| Crystal | Space group | Theory | Result |
|---|---|---|---|
| manganese iron rhodium arsenide Mn3Fe2RhAs3 | #38 | r²SCAN | minimum Fe–As interatomic distance 2.38 angstrom; minimum Rh–As interatomic distance 2.43 angstrom; minimum Mn–As interatomic distance 2.51 angstrom |
| CaTi2O2(PO4)2 | #43 | r2SCAN + SOC | hole-band spin splitting 0.00 meV; conduction-band spin splitting 0.00 meV |
| La-Y-Rh compound LaY3Rh4 | #166 | r²SCAN | reflectance at a wavelength of 450 nm 40 %; reflectance at a wavelength of 550 nm 41 %; reflectance at a wavelength of 633 nm 51 %; reflectance at a wavelength of 650 nm 53 % |
| Pu3SeI7 | #156 | r2SCAN+rVV10 | net spin moment 1.36 μ_B/atom |
| calcium lanthanum yttrium sulfide Ca2LaYS4 | #10 | r²SCAN | reflection dip wavelength λ_dip 460 nm; dip reflectivity R_dip 7 % |
| scandium hafnium nitride Sc5HfN5 | #12 | r²SCAN | stiffness coefficient c46 2.0 GPa |
| strontium palladium chloride SrPdCl6 | #166 | r2SCAN+rVV10 | stiffness coefficient c11 20.0 GPa; stiffness coefficient c12 16.3 GPa; stiffness coefficient c13 29.2 GPa; stiffness coefficient c33 86.8 GPa; stiffness coefficient c44 27.0 GPa; stiffness coefficient c14 -5.2 GPa |
| NaMnSi2O6 | #15 | r2SCAN+U | mean atoms-in-molecules (AIM) charge on Na 0.89 e; mean atoms-in-molecules (AIM) charge on Mn 1.92 e; mean atoms-in-molecules (AIM) charge on Si 3.33 e; mean atoms-in-molecules (AIM) charge on O -1.58 e |
| barium cobalt tantalum oxide BaCoTaO5 | #15 | r2SCAN+U | electric field gradient (EFG) Vzz at barium nuclei 18.0 ×10²¹ V/m²; asymmetry parameter of the electric field gradient at Ba 0.07; magnitude of e²qQ/h at the Ba site 103 MHz; highest pure quadrupole resonance frequency of barium 51.4 MHz; electric field gradient (EFG) Vzz at cobalt nuclei -14.5 ×10²¹ V/m²; asymmetry parameter of the electric field gradient at Co 0.66 |
| potassium zinc palladium fluoride K3Zn2PdF9 | #164 | r²SCAN | in-plane electron effective mass m*ab 2.5 m0; electron effective mass along the c axis 4.4 m0 |
| BaMn3(PO4)3 | #74 | r2SCAN+U | electron effective mass me* along the a direction 0.81 m0; electron effective mass along the c axis 0.99 m0 |
| silver gallium telluride Ag4GaTe5 | #87 | r2SCAN+rVV10 | minimum Ga–Te interatomic distance 2.81 angstrom; minimum Ag–Te interatomic distance 2.85 angstrom |